Within r2SCAN+rVV10, perovskite-structured PbTiO3 ((001) film at +3% biaxial strain, space group Pmc21, pseudocubic axes a ≤ b) (remark: not checked against measurements; functionals give different space groups; the cell is polar, so this may be a frozen ferroelectric's response) is found to have a P_ionic from formal oxidation states of 57.4 μC cm⁻².